DFT results

trigonal Hf$_3$C$_2$ in P$\bar{3}$m1 / r²SCAN+SOC / formation energy: -0.93 eV per atom